When a slab model of the tetragonal Hf0.5Zr0.5O2 (101) surface (P42/nmc, free-standing, 5 cation layers) (indexed using lattice parameters 3.6, 3.6 and 5.2 Å, alternating planes of hafnium and zirconium, uptake of 4 H2O per 45 Å² cell on each face) is calculated with r²SCAN+rVV10 (remark: not checked against measurements; it may have no barrier to the lower form; sensitive to the arrangement of H; only metastable; the k-mesh can miss a band edge), the higher of the two faces' vacuum levels minus the valence band edge energy is 5.87 eV, the depth of the valence band maximum below the lower of the two surface vacuum levels is 5.84 eV, the electron affinity (EA) at the higher-vacuum-level face is 1.07 eV, the electron affinity χ at the face with the lower vacuum level is 1.05 eV and the theoretical E_gap (counting any surface states) is 4.80 eV. We ran r²SCAN+rVV10 on a slab model of the tetragonal HfO2 (110) surface (P42/nmc, free-standing, 6 cation layers) (orientation given for a 3.6 × 3.6 × 5.2 Å bulk cell, each surface with 1 NH in place of 1 O per 26 Å²) (remark: not checked against measurements; the film left that phase as it relaxed, and what it became depends on the search; sensitive to the arrangement of H; the k-mesh can miss a band edge) and found that its VBM depth below the mean vacuum level of the two faces is 5.75 eV, its depth of the conduction band minimum below the vacuum level, averaged over both faces is 2.35 eV and its theoretical E_gap (counting any surface states) is 3.40 eV. We ran r²SCAN+rVV10 on a free-standing (-111) film of 6 cation layers cut from monoclinic (P21/c) ZrO2 (bare, doped with 1 Ti for Zr per 44 Å² cell, dopants in the second cation layer) (remark: not checked against measurements; the k-mesh can miss a band edge) and found that its ionization potential (IP) at the face nearest the dopants is 6.82 eV, its far-side ionization potential (IP) is 6.79 eV, its electron affinity of the surface near the dopants is 3.65 eV, its electron affinity of the far surface is 3.62 eV and its theoretical E_gap (counting any surface states) is 3.17 eV. When an m-ZrO2 (001) slab in vacuum (P21/c, 6 cation layers) (NH substituted for O on both faces, 2 per face per 27 Å² cell) is calculated with HSE06 on r²SCAN+rVV10 geometries (remark: this method missed its lab check; sensitive to the arrangement of H; the k-mesh can miss a band edge), the ionisation energy I from bulk Ev (mean of top and bottom faces) is 6.54 eV. When a free-standing (100) film of 6 cation layers cut from brookite (Pbca) TiO2 (indexed on a 9.2 × 5.4 × 5.1 Å cell, with 1 × (3 O replaced by 2 N) on each face per 28 Å² cell) is calculated with one-shot HSE06 on r²SCAN+rVV10 orbitals and geometries (remark: not checked against measurements; the k-mesh can miss a band edge), the VBM depth below the mean vacuum level of the two faces is 6.97 eV. When a slab model of the orthorhombic Pca21 HfO2 (100) surface (free-standing, 6 cation layers) (polar axis c, 1×2 cell, bare, doped with 2 Al for Hf and 1 O vacancy per 51 Å² cell, dopants in the middle layers) is calculated with r²SCAN+rVV10 (remark: not checked against measurements; the doped film is only metastable; the k-mesh can miss a band edge), the higher of the two faces' vacuum levels minus the valence band edge energy is 7.67 eV, the depth of the valence band maximum below the lower of the two surface vacuum levels is 7.34 eV, the electron affinity (EA) at the higher-vacuum-level face is 3.58 eV, the electron affinity χ at the face with the lower vacuum level is 3.25 eV and the theoretical E_gap (counting any surface states) is 4.09 eV. When a freestanding AlN thin film with (100) surfaces and 8 cation layers derived from the Fm-3m rocksalt structure (unpassivated) is calculated with HSE06 on r²SCAN+rVV10 geometries (remark: not checked against measurements; the k-mesh can miss a band edge), the VBM depth below the mean vacuum level of the two faces is 5.33 eV, the depth of the conduction band minimum below the vacuum level, averaged over both faces is 0.99 eV and the theoretical E_gap (counting any surface states) is 4.34 eV. When a free-standing (01-12) film of 7 cation layers cut from α (corundum, R-3c) Al2O3 (indexed on a 4.8 × 4.8 × 13.0 Å cell, bare) is calculated with r²SCAN+rVV10 (remark: not checked against measurements; the k-mesh can miss a band edge), the higher of the two faces' vacuum levels minus the valence band edge energy is 7.65 eV, the depth of the valence band maximum below the lower of the two surface vacuum levels is 5.77 eV, the electron affinity (EA) at the higher-vacuum-level face is 3.61 eV, the electron affinity χ at the face with the lower vacuum level is 1.72 eV and the theoretical E_gap (counting any surface states) is 4.05 eV.